Computed values

crystal  functional  distance to the nearest Rh atom (at the step's foot) [Å]  Bader charge (at the step's foot) [e]  magnitude of its Hirshfeld spin moment (at the step's foot) [μB]
Zn monomer at a close-packed step on Rh(100)  PBEsol  2.53  0.35  0.00